Calculated properties

At the rev-vdW-DF2 level, CH2CHCHC adsorbed on the Al-terminated Ni2Al3(10-11) surface shows a shortest C-Al distance (adsorbate C, surface Al) of 2.01 Å, a maximum C-C bond length within the adsorbate of 1.50 Å and a longest C-H bond length in the adsorbate of 1.11 Å.